aqueous-phase silicon–oxygen bond cleavage by HF in hydrogen silsesquioxane modeled as the SiH(OSiH$_{3}$)$_{2}$–OSiH$_{3}$ cluster, microsolvated by 3 extra waters, 1 mol/L etchant, associative route by ωB97M-V/SMD//B3LYP-D4 (remark: this method missed its lab check; the change with temperature is unreliable) -> Gibbs energy barrier at 80 °C (largest rise from the reactants or any minimum reached first) 71.2 kJ/mol, log10 of the Eyring rate per bond in s⁻¹ (80 °C, 1 mol/L of etchant) 2.3
acid hydrolysis of the Al–O bond in the Al$_{2}$O$_{3}$ cluster model Al(OH)$_{2}$(H$_{2}$O)-OAl(OH)$_{2}$(H$_{2}$O) by aqueous H$_{3}$O⁺, explicit solvation by 3 extra waters, 1 molar etchant, hydrolytic mechanism by ωB97M-V/SMD//B3LYP-D4 (remark: this method missed its lab check; the change with temperature is unreliable; the metal has fewer neighbors than in many solids, so may react far more easily than its film; the metal may hold too few waters; ωB97M-V's barriers on metals are below measured ones; forms with a further bridge, which can be much lower, were left out) -> Gibbs energy barrier at 80 °C (largest rise from the reactants or any minimum reached first) 57.4 kJ/mol, log10 of the Eyring rate per bond in s⁻¹ (80 °C, 1 mol/L of etchant) 4.4, Gibbs energy barrier at 160 °C (largest rise from the reactants or any minimum reached first) 61.2 kJ/mol, log10 of the Eyring rate per bond in s⁻¹ (160 °C, 1 mol/L of etchant) 5.6
aqueous cleavage of the Si-H bond of Si(SiH3)(CH3)(OH)-H (a cluster model of silicon with carbon) by F⁻, microsolvated by 3 extra waters, 1 mol/L etchant, associative route by ωB97M-V/SMD//B3LYP-D4 (remark: this method missed its lab check; the change with temperature is unreliable) -> Gibbs energy barrier at 80 °C (largest rise from the reactants or any minimum reached first) 94.1 kJ/mol, log10 of the Eyring rate per bond in s⁻¹ (80 °C, 1 mol/L of etchant) -1.1
germanium–hydrogen bond cleavage by HF in aqueous media for germanium modeled as a Ge(GeH$_{3}$)$_{2}$F–H cluster, microsolvated by 3 extra waters, 1 mol/L etchant, associative route by ωB97M-V/SMD//B3LYP-D4 (remark: this method missed its lab check; the change with temperature is unreliable; ωB97M-V's barriers for Ge and SiGe are far above those from measured etch rates) -> Gibbs energy barrier at 80 °C (largest rise from the reactants or any minimum reached first) 131.4 kJ/mol, log10 of the Eyring rate per bond in s⁻¹ (80 °C, 1 mol/L of etchant) -6.6
aqueous reaction of water with the SiO$_{2}$ model cluster Si(OH)$_{3}$-OSi(OH)F$_{2}$ that breaks the Si–O bond, associative mechanism, in pure water, 3 extra water molecules treated explicitly by ωB97M-V/SMD//B3LYP-D4 (remark: this method missed its lab check; the change with temperature is unreliable) -> Gibbs energy barrier at 80 °C (largest rise from the reactants or any minimum reached first) 79.5 kJ/mol, log10 of the Eyring rate per bond in s⁻¹ (80 °C, in pure water) 1.1, Gibbs energy barrier at 160 °C (largest rise from the reactants or any minimum reached first) 96.6 kJ/mol, log10 of the Eyring rate per bond in s⁻¹ (160 °C, in pure water) 1.3
Hf–O cleavage reaction Hf(OH)$_{3}$–OSi(OH)$_{3}$ + HF + H$_{3}$O⁺ in water (hafnium silicate cluster model), 3 more waters included explicitly, 1 mol dm⁻³ etchant with its components already associated, metal first takes up the new ligand by ωB97M-V/SMD//B3LYP-D4 (remark: this method missed its lab check; the change with temperature is unreliable; the metal has fewer neighbors than in many solids, so may react far more easily than its film; the metal may hold too few waters; ωB97M-V's barriers on metals are below measured ones; forms with a further bridge, which can be much lower, were left out) -> Gibbs energy barrier at 80 °C (largest rise from the reactants or any minimum reached first) 65.0 kJ/mol, log10 of the Eyring rate per bond in s⁻¹ (80 °C, 1 mol/L of preassociated etchant) 3.2
breaking of the Si-N bond in a cluster model of SiBN, Si(OH)$_{3}$-NHBH$_{2}$, on reaction with HF$_{2}$⁻ in the aqueous phase, microsolvated by 3 extra waters, 1 mol/L etchant, associative route by ωB97M-V/SMD//B3LYP-D4 (remark: this method missed its lab check; the change with temperature is unreliable; ωB97M-V's Si-N barriers are far below those from measured etch rates) -> Gibbs energy barrier at 80 °C (largest rise from the reactants or any minimum reached first) 74.4 kJ/mol, log10 of the Eyring rate per bond in s⁻¹ (80 °C, 1 mol/L of etchant) 1.9
the aqueous cleavage of the Si-N bond of Si(OH)2-NH in the ring Si(OH)2NH(SiH2NH) (a cluster model of silicon nitride) by acid hydrolysis with H3O⁺, 3 further explicit waters, etchant at 1 mol/L, associative path by ωB97M-V/SMD//B3LYP-D4 (remark: this method missed its lab check; the change with temperature is unreliable; ωB97M-V's Si-N barriers are far below those from measured etch rates) -> Gibbs energy barrier at 80 °C (largest rise from the reactants or any minimum reached first) 15.1 kJ/mol, log10 of the Eyring rate per bond in s⁻¹ (80 °C, 1 mol/L of etchant) 10.6, Gibbs energy barrier at 160 °C (largest rise from the reactants or any minimum reached first) 28.7 kJ/mol, log10 of the Eyring rate per bond in s⁻¹ (160 °C, 1 mol/L of etchant) 9.5
the aqueous cleavage of the Sn-N bond of Sn(OH)3-NHSn(OH)3 (a cluster model of the oxidised surface of a nitride of Sn) by F⁻, 3 further explicit waters, etchant at 1 mol/L, a path on which the metal first binds the new group by ωB97M-V/SMD//B3LYP-D4 (remark: this method missed its lab check; the change with temperature is unreliable; the metal has fewer neighbors than in many solids, so may react far more easily than its film; the metal may hold too few waters; ωB97M-V's barriers on metals are below measured ones; forms with a further bridge, which can be much lower, were left out) -> Gibbs energy barrier at 80 °C (largest rise from the reactants or any minimum reached first) 72.4 kJ/mol, log10 of the Eyring rate per bond in s⁻¹ (80 °C, 1 mol/L of etchant) 2.2
the aqueous cleavage of the Y-O bond of Y(OH)2(H2O)-OSi(OH)3 (a cluster model of a silicate of Y) by HF with H3O⁺, 3 further explicit waters, etchant at 1 mol/L, its parts already together, a path on which the metal first binds the new group by ωB97M-V/SMD//B3LYP-D4 (remark: this method missed its lab check; the change with temperature is unreliable; the metal has fewer neighbors than in many solids, so may react far more easily than its film; the metal may hold too few waters; ωB97M-V's barriers on metals are below measured ones; forms with a further bridge, which can be much lower, were left out) -> Gibbs energy barrier at 80 °C (largest rise from the reactants or any minimum reached first) 53.5 kJ/mol, log10 of the Eyring rate per bond in s⁻¹ (80 °C, 1 mol/L of preassociated etchant) 5.0
HF attack on a B(OH)$_{2}$-NHSiH$_{3}$ cluster representing SiBN with B–N bond rupture in aqueous medium, microsolvated by 3 extra waters, 1 mol/L etchant, associative route by ωB97M-V/SMD//B3LYP-D4 (remark: this method missed its lab check; the change with temperature is unreliable) -> Gibbs energy barrier at 80 °C (largest rise from the reactants or any minimum reached first) 81.4 kJ/mol, log10 of the Eyring rate per bond in s⁻¹ (80 °C, 1 mol/L of etchant) 0.8
the aqueous cleavage of the Si-N bond of Si(NH2)2(OH)-NHSiH3 (a cluster model of silicon nitride) by HF with H3PO4, 3 further explicit waters, etchant at 1 mol/L, its parts already together, associative path by ωB97M-V/SMD//B3LYP-D4 (remark: this method missed its lab check; the change with temperature is unreliable; the vibrations don't confirm a saddle; probably overstates the barrier, as another protonated group would leave first; ωB97M-V's Si-N barriers are far below those from measured etch rates) -> Gibbs energy barrier at 80 °C (largest rise from the reactants or any minimum reached first, even off the path) 70.1 kJ/mol, log10 of the Eyring rate per bond in s⁻¹ (80 °C, 1 mol/L of preassociated etchant) 2.5, Gibbs energy barrier at 160 °C (largest rise from the reactants or any minimum reached first, even off the path) 71.3 kJ/mol, log10 of the Eyring rate per bond in s⁻¹ (160 °C, 1 mol/L of preassociated etchant) 4.4
HF attack on a Si(OH)$_{2}$F-OSi(OH)$_{3}$ cluster representing SiO$_{2}$ with Si–O bond rupture in aqueous medium, microsolvated by 3 extra waters, 1 mol/L etchant, associative route by ωB97M-V/SMD//B3LYP-D4 (remark: this method missed its lab check; the change with temperature is unreliable) -> Gibbs energy barrier at 80 °C (largest rise from the reactants or any minimum reached first) 49.3 kJ/mol, log10 of the Eyring rate per bond in s⁻¹ (80 °C, 1 mol/L of etchant) 5.6
aqueous-phase reaction of F⁻ with Si(GeH$_{3}$)$_{3}$-H (SiGe cluster model) that breaks the Si-H bond, microsolvated by 3 extra waters, 1 mol/L etchant, associative route by ωB97M-V/SMD//B3LYP-D4 (remark: this method missed its lab check; the change with temperature is unreliable) -> Gibbs energy barrier at 80 °C (largest rise from the reactants or any minimum reached first) 139.0 kJ/mol, log10 of the Eyring rate per bond in s⁻¹ (80 °C, 1 mol/L of etchant) -7.7
the aqueous cleavage of the Ge-Si bond of GeH2(SiH3)-SiH3 (a cluster model of SiGe) by water (helped by NH3), 3 further explicit waters, etchant at 1 mol/L, direct path with no adduct by ωB97M-V/SMD//B3LYP-D4 (remark: this method missed its lab check; the change with temperature is unreliable; ωB97M-V's barriers for Ge and SiGe are far above those from measured etch rates) -> Gibbs energy barrier at 80 °C (largest rise from the reactants or any minimum reached first) 164.3 kJ/mol, log10 of the Eyring rate per bond in s⁻¹ (80 °C, 1 mol/L of etchant) -11.4
Hf silicate Hf-O bond cleavage by H$_{3}$PO$_{4}$ (Hf(OH)$_{3}$-OSi(OH)$_{3}$ cluster, water as solvent), 3 additional explicit water molecules, 1 M etchant, pathway in which the metal first binds the incoming group by ωB97M-V/SMD//B3LYP-D4 (remark: this method missed its lab check; the change with temperature is unreliable; the metal has fewer neighbors than in many solids, so may react far more easily than its film; the metal may hold too few waters; ωB97M-V's barriers on metals are below measured ones; forms with a further bridge, which can be much lower, were left out) -> Gibbs energy barrier at 80 °C (largest rise from the reactants or any minimum reached first, even off the path) 60.1 kJ/mol, log10 of the Eyring rate per bond in s⁻¹ (80 °C, 1 mol/L of etchant) 4.0, Gibbs energy barrier at 160 °C (largest rise from the reactants or any minimum reached first, even off the path) 61.7 kJ/mol, log10 of the Eyring rate per bond in s⁻¹ (160 °C, 1 mol/L of etchant) 5.5
the aqueous cleavage of the Ge-H bond of GeH(GeH3)2-H (a cluster model of germanium) by OH⁻, no further explicit waters, etchant at 1 mol/L, direct path with no adduct by ωB97M-V/SMD//B3LYP-D4 (remark: this method missed its lab check; the change with temperature is unreliable; rough, as its top isn't a saddle; with so few waters the separated reactants lie too high, so the etchant seems too reactive; ωB97M-V's barriers for Ge and SiGe are far above those from measured etch rates) -> Gibbs energy barrier at 80 °C (largest rise from the reactants or any minimum reached first) 85.0 kJ/mol, log10 of the Eyring rate per bond in s⁻¹ (80 °C, 1 mol/L of etchant) 0.3
aqueous reaction of water with Si(NHSiH$_{3}$)$_{3}$-NH$_{2}$ (a model cluster for silicon nitride) that breaks the Si–N bond with the help of H$_{2}$PO$_{4}$⁻, microsolvated by 3 extra waters, 1 mol/L etchant, associative route by ωB97M-V/SMD//B3LYP-D4 (remark: this method missed its lab check; the change with temperature is unreliable; ωB97M-V's Si-N barriers are far below those from measured etch rates) -> Gibbs energy barrier at 80 °C (largest rise from the reactants or any minimum reached first, even off the path) 60.8 kJ/mol, log10 of the Eyring rate per bond in s⁻¹ (80 °C, 1 mol/L of etchant) 3.9, Gibbs energy barrier at 160 °C (largest rise from the reactants or any minimum reached first, even off the path) 77.1 kJ/mol, log10 of the Eyring rate per bond in s⁻¹ (160 °C, 1 mol/L of etchant) 3.7
the aqueous cleavage of the Si-Si bond of Si(OH)3-SiH3 (a cluster model of silicon) by water, no further explicit waters, etchant at 1 mol/L, direct path with no adduct by ωB97M-V/SMD//B3LYP-D4 (remark: this method missed its lab check; the change with temperature is unreliable) -> Gibbs energy barrier at 80 °C (largest rise from the reactants or any minimum reached first) 151.6 kJ/mol, log10 of the Eyring rate per bond in s⁻¹ (80 °C, in pure water) -9.5, Gibbs energy barrier at 160 °C (largest rise from the reactants or any minimum reached first) 158.6 kJ/mol, log10 of the Eyring rate per bond in s⁻¹ (160 °C, in pure water) -6.2
hydrolytic cleavage of the silicon–carbon bond of the low-k organosilicate model compound Si(OSiH$_{3}$)$_{3}$-CH$_{3}$ by H$_{3}$O⁺ in aqueous acid, adduct-free direct pathway, 1 M etchant, 3 added explicit waters by ωB97M-V/SMD//B3LYP-D4 (remark: this method missed its lab check; the change with temperature is unreliable; probably too high, as the hydronium must stay beside the bond) -> Gibbs energy barrier at 80 °C (largest rise from the reactants or any minimum reached first) 211.2 kJ/mol, log10 of the Eyring rate per bond in s⁻¹ (80 °C, 1 mol/L of etchant) -18.4, Gibbs energy barrier at 160 °C (largest rise from the reactants or any minimum reached first) 226.3 kJ/mol, log10 of the Eyring rate per bond in s⁻¹ (160 °C, 1 mol/L of etchant) -14.3
HF attack on a Si(OSiH$_{3}$)(OH)$_{2}$-OSiH$_{3}$ cluster representing SiO$_{2}$ with Si–O bond rupture in aqueous medium, microsolvated by 6 extra waters, 1 mol/L etchant, associative route by ωB97M-V/SMD//B3LYP-D4 (remark: this method missed its lab check; the change with temperature is unreliable) -> Gibbs energy barrier at 80 °C (largest rise from the reactants or any minimum reached first) 72.1 kJ/mol, log10 of the Eyring rate per bond in s⁻¹ (80 °C, 1 mol/L of etchant) 2.2
Ge–H bond cleavage by H2O in the Ge(SiH$_{3}$)F$_{2}$–H cluster model of SiGe in aqueous solution, associative mechanism, in pure water, 3 extra water molecules treated explicitly by ωB97M-V/SMD//B3LYP-D4 (remark: this method missed its lab check; the change with temperature is unreliable; ωB97M-V's barriers for Ge and SiGe are far above those from measured etch rates) -> Gibbs energy barrier at 80 °C (largest rise from the reactants or any minimum reached first) 127.5 kJ/mol, log10 of the Eyring rate per bond in s⁻¹ (80 °C, in pure water) -6.0, Gibbs energy barrier at 160 °C (largest rise from the reactants or any minimum reached first) 140.0 kJ/mol, log10 of the Eyring rate per bond in s⁻¹ (160 °C, in pure water) -3.9
oxidation of In(OH)$_{2}$(H$_{2}$O)-PH$_{2}$ (cluster representation of InP) at its In–P bond by the aqueous H$_{2}$O$_{2}$/H$_{3}$O⁺ system, 3 additional explicit water molecules, 1 M preassociated etchant, stepwise oxidation by ωB97M-V/SMD//B3LYP-D4 (remark: this method missed its lab check; the change with temperature is unreliable; probably too high, as this functional overestimates saddles with a long O-O bond; the metal has fewer neighbors than in many solids, so may react far more easily than its film; the metal may hold too few waters; ωB97M-V's barriers on metals are below measured ones) -> Gibbs energy barrier at 80 °C (largest rise from the reactants or any minimum reached first, even off the path) 116.1 kJ/mol, log10 of the Eyring rate per bond in s⁻¹ (80 °C, 1 mol/L of preassociated etchant) -4.3
Si-Si bond breaking by aqueous HF in the presence of acetic acid for silicon modeled as a Si(SiH$_{3}$)(OH)$_{2}$-SiH$_{3}$ cluster, reactants plus 3 explicit H2O, preformed etchant complex conc. 1 M, associative mechanism by ωB97M-V/SMD//B3LYP-D4 (remark: this method missed its lab check; the change with temperature is unreliable) -> Gibbs energy barrier at 80 °C (largest rise from the reactants or any minimum reached first) 77.6 kJ/mol, log10 of the Eyring rate per bond in s⁻¹ (80 °C, 1 mol/L of preassociated etchant) 1.4
aqueous-phase Al–N bond scission in the AlN cluster model Al(OH)$_{2}$(H$_{2}$O)-NHAl(OH)$_{2}$(H$_{2}$O) by CH3COOH, 3 additional explicit water molecules, 1 M etchant, pathway in which the metal first binds the incoming group by ωB97M-V/SMD//B3LYP-D4 (remark: this method missed its lab check; the change with temperature is unreliable; the metal has fewer neighbors than in many solids, so may react far more easily than its film; the metal may hold too few waters; ωB97M-V's barriers on metals are below measured ones; forms with a further bridge, which can be much lower, were left out) -> Gibbs energy barrier at 80 °C (largest rise from the reactants or any minimum reached first) 51.9 kJ/mol, log10 of the Eyring rate per bond in s⁻¹ (80 °C, 1 mol/L of etchant) 5.2
the aqueous cleavage of the Si-F bond of SiH3-F by water, 3 further explicit waters, in pure water, associative path by ωB97M-V/SMD//B3LYP-D4 (remark: this method missed its lab check; the change with temperature is unreliable) -> Gibbs energy barrier at 80 °C (largest rise from the reactants or any minimum reached first) 73.1 kJ/mol, log10 of the Eyring rate per bond in s⁻¹ (80 °C, in pure water) 2.1, Gibbs energy barrier at 160 °C (largest rise from the reactants or any minimum reached first) 85.0 kJ/mol, log10 of the Eyring rate per bond in s⁻¹ (160 °C, in pure water) 2.7
Si nitride Si-N scission by HF (Si(OH)F$_{2}$-NHSiH$_{3}$ cluster, aqueous phase), microsolvated by 3 extra waters, 1 mol/L etchant, associative route by ωB97M-V/SMD//B3LYP-D4 (remark: this method missed its lab check; the change with temperature is unreliable; ωB97M-V's Si-N barriers are far below those from measured etch rates) -> Gibbs energy barrier at 80 °C (largest rise from the reactants or any minimum reached first) 45.1 kJ/mol, log10 of the Eyring rate per bond in s⁻¹ (80 °C, 1 mol/L of etchant) 6.2
the aqueous cleavage of the Ta-O bond of TaO(OH)2-OTaO(OH)2 (a cluster model of Ta2O5) by water (helped by NH3), 3 further explicit waters, etchant at 1 mol/L, hydrolysis by ωB97M-V/SMD//B3LYP-D4 (remark: this method missed its lab check; the change with temperature is unreliable; rough, as its top isn't a saddle; the metal has fewer neighbors than in many solids, so may react far more easily than its film; the metal may hold too few waters; ωB97M-V's barriers on metals are below measured ones; forms with a further bridge, which can be much lower, were left out) -> Gibbs energy barrier at 80 °C (largest rise from the reactants or any minimum reached first) 65.7 kJ/mol, log10 of the Eyring rate per bond in s⁻¹ (80 °C, 1 mol/L of etchant) 3.2
H$_{3}$PO$_{4}$ attack on a SiF$_{3}$-OSi(OH)$_{2}$F cluster representing SiO$_{2}$ with Si–O bond rupture in aqueous medium, microsolvated by 3 extra waters, 1 mol/L etchant, associative route by ωB97M-V/SMD//B3LYP-D4 (remark: this method missed its lab check; the change with temperature is unreliable) -> Gibbs energy barrier at 80 °C (largest rise from the reactants or any minimum reached first) 49.7 kJ/mol, log10 of the Eyring rate per bond in s⁻¹ (80 °C, 1 mol/L of etchant) 5.5, Gibbs energy barrier at 160 °C (largest rise from the reactants or any minimum reached first) 68.8 kJ/mol, log10 of the Eyring rate per bond in s⁻¹ (160 °C, 1 mol/L of etchant) 4.7
Ge–Ge bond oxidation in Ge(OH)$_{3}$-GeH$_{3}$ (a germanium cluster model) by H$_{2}$O$_{2}$ in aqueous solution, microsolvated by 3 additional H2O, c(etchant) = 1 mol/L, oxidation in multiple steps by ωB97M-V/SMD//B3LYP-D4 (remark: this method missed its lab check; the change with temperature is unreliable; ωB97M-V's barriers for Ge and SiGe are far above those from measured etch rates) -> Gibbs energy barrier at 80 °C (largest rise from the reactants or any minimum reached first) 136.9 kJ/mol, log10 of the Eyring rate per bond in s⁻¹ (80 °C, 1 mol/L of etchant) -7.4
H$_{2}$SO$_{4}$ attack on a Si(OSiH$_{3}$)(OH)$_{2}$-OSiH$_{3}$ cluster representing SiO$_{2}$ with Si–O bond rupture in aqueous medium, reactants plus 3 explicit H2O, preformed etchant complex conc. 1 M, associative mechanism by ωB97M-V/SMD//B3LYP-D4 (remark: this method missed its lab check; the change with temperature is unreliable) -> Gibbs energy barrier at 80 °C (largest rise from the reactants or any minimum reached first) 82.9 kJ/mol, log10 of the Eyring rate per bond in s⁻¹ (80 °C, 1 mol/L of preassociated etchant) 0.6, Gibbs energy barrier at 160 °C (largest rise from the reactants or any minimum reached first) 101.3 kJ/mol, log10 of the Eyring rate per bond in s⁻¹ (160 °C, 1 mol/L of preassociated etchant) 0.7
the aqueous cleavage of the Si-Si bond of SiH2-SiH2 in the ring SiH2(SiH2)4 (a cluster model of amorphous silicon) by HF2⁻, 3 further explicit waters, etchant at 1 mol/L, associative path by ωB97M-V/SMD//B3LYP-D4 (remark: this method missed its lab check; the change with temperature is unreliable; rough, as its top isn't a saddle) -> Gibbs energy barrier at 80 °C (largest rise from the reactants or any minimum reached first) 88.2 kJ/mol, log10 of the Eyring rate per bond in s⁻¹ (80 °C, 1 mol/L of etchant) -0.2